Calculations on the F-Si pair (F_O–Si_Zr) in monoclinic ZrO2 (space group P21/c, No. 14) (q = +1, 3-coordinate O site, point group C1) with HSE06 at r²SCAN's lattice yield a mean distance from Si to 3 O neighbours (for the defect's Si) of 1.742 Å and a mean distance from F to 2 Zr neighbours (for the defect's F) of 2.181 Å. Calculations on the Si-vacancy pair (Si_Hf–V_O) in orthorhombic HfO2 (space group Pca21, No. 29) (q = +1, 4-coordinate O site, point group C1) with PBEsol at r²SCAN's lattice yield a mean distance from Si to 3 O neighbours (for the defect's Si) of 1.785 Å. With PBEsol at r²SCAN's lattice, we obtain for the Hf-Si pair (Hf_Al–Si_Al) in theta-Al2O3 (Cs geometry, charge q = -2) a mean distance from Si to 3 O neighbours (for the defect's Si) of 1.740 Å.